Q: What does AMSET without the carriers' screening of phonons (r²SCAN's bands fitted to HSE06's, with spin-orbit coupling) give for Lu$_{2}$UO$_{6}$ (Immm)?
A: The relative contribution of polar optical phonons to electron scattering in the pure crystal at 900 K is 94 %, the AMSET n-type PF_best/PF_worst at 900 K and the optimal doping for the best axis is 171.4, the maximum n-type power factor along the best axis at 900 K (AMSET) is 7.7 μW/(cm K²), the electrical conductivity σ calculated with AMSET for 10¹⁹ cm⁻³ electron doping at 900 K is 1 S/cm and the AMSET-calculated mobility at 900 K for an electron concentration of 10¹⁹ cm⁻³ is 0.0 cm² V⁻¹ s⁻¹.

Task: estimate the AMSET without the carriers' screening of phonons (r²SCAN's bands fitted to HSE06's, with spin-orbit coupling) result for ε-Ag2V4O11 (C2/m).
Answer: relative contribution of polar optical phonons to electron scattering in the pure crystal at 900 K 97 %, AMSET n-type PF_best/PF_worst at 900 K and the optimal doping for the best axis 1000, maximum n-type power factor along the best axis at 900 K (AMSET) 9.1 μW/(cm K²), electrical conductivity σ calculated with AMSET for 10¹⁹ cm⁻³ electron doping at 900 K 1 S/cm and AMSET-calculated mobility at 900 K for an electron concentration of 10¹⁹ cm⁻³ 1 cm² V⁻¹ s⁻¹